Computed values

| Formula | Symmetry | System | Method | Volume per atom [Å³/atom] |
|---|---|---|---|---|
| CoPd<sub>5</sub> | No. 155 | at 3 GPa | MS-PBEl | 14.0 |